Computed values

With DFT (PBEsol), we obtain for LiPbCoH₆ (P3m1) a mass density of 5.498 g/cc, an average nearest-neighbor distance ⟨dNN⟩ of 1.661 Å, a unit-cell edge length a of 4.504 Å, a lattice parameter c of 4.799 Å and an average nearest-neighbor distance at the 9-coordinate Li site of 2.165 Å.
With r2SCAN meta-GGA, we obtain for La₄Au₃Ga (Pmm2) a mass density of 9.055 g/cc, an average nearest-neighbor distance ⟨dNN⟩ of 3.114 Å, a unit-cell edge length a of 4.095 Å, a b-axis lattice constant of 4.712 Å, a lattice parameter c of 11.56 Å and an average nearest-neighbor distance at the 9-coordinate Ga site of 3.166 Å.